Simulation summary

Crystal; Space group; Case; Theory; Remark; Result
Ag4Hf2Se5S; No. 6; -; DFT-r2SCAN; -; "energy at which optical absorption first reaches 10 per micrometre 1.994 eV; reflectance at 589 nm 32.52 %; n(589 nm) 3.538; Im(ñ) at 589 nm 0.615; n(193 nm) 1.961; Im(ñ) at 193 nm 1.544"
YScGe2O7; No. 5; -; DFT-PBEsol; -; frequency of the lowest Γ-point optical mode (negative values denote imaginary frequencies) 80.64 1/cm
B2 RuGa; No. 221; ε_biax = +0.75% in the (001) plane; optB88-vdW; -; "density of electronic states g(E) within roughly 0.2 eV on either side of the Fermi level 0.965 states/eV per atom; mean magnitude of the group velocity on the Fermi surface 4.570 10⁵ m/s; strain energy per atom 1.412 meV/atom; average in-plane stress (tensile positive) 2.018 GPa"
Mg2Zr4CN; P-3m1; -; DFT (LDA); -; density of electronic states g(E) within roughly 0.2 eV on either side of the Fermi level 0.772 states/eV per atom
SbIr7; No. 225; -; DFT-HSE06; -; formation energy from the elements -0.01 eV/atom
ScTi2VO6; R3; R3 order with 100% unlike pairs; DFT-r2SCAN; -; "lattice parameter along the a axis 5.161 Å; unit cell dimension c 14.03 Å; ρ 4.427 g/cm³; mean nearest-neighbour distance 1.982 Å"
Cu2SiTe4; No. 121; -; MACE-MPA-0 (machine-learned potential); without LO-TO splitting; highest-frequency Γ mode without LO–TO splitting 312 1/cm
Cs3KAg2P2; No. 6; -; DFT (LDA); doubtful; conduction-band effective mass 0.31 m_0
zincblende MgTe; -; -; BLYP; -; conduction-band effective mass 0.17 m_0
UGeS; No. 139; -; DFT-PBEsol; without LO-TO splitting; highest-frequency Γ mode without LO–TO splitting 306 1/cm
C4H5N3O2; No. 1; at a pressure of 6 GPa; rVV10; -; directionally averaged hole effective mass (harmonic mean) 1.291 m_0
Ba2Ir3Pt; No. 15; -; BLYP; -; density of electronic states g(E) within roughly 0.4 eV on either side of the Fermi level 0.907 states/eV per atom
Cs2LiNF6; No. 225; at a pressure of 9 GPa; GLLB-SC; -; conduction-band effective mass 2.25 m_0
PF3; No. 40; at a pressure of 4 GPa; r2SCAN+D3(BJ); -; atomic volume 13.2 Å³ per atom
Sr10N4SeS3; No. 1; ε_biax = -3% in the (010) plane; DFT-r2SCAN; -; conduction-band effective mass 0.32 m_0
β1-Ni3Si; -; ε_biax = +1% in the (110) plane; MS-PBEl; -; "density of electronic states g(E) within roughly 0.2 eV on either side of the Fermi level 0.562 states/eV per atom; mean magnitude of the group velocity on the Fermi surface 1.606 10⁵ m/s; strain energy per atom 3.017 meV/atom; average in-plane stress (tensile positive) 4.552 GPa"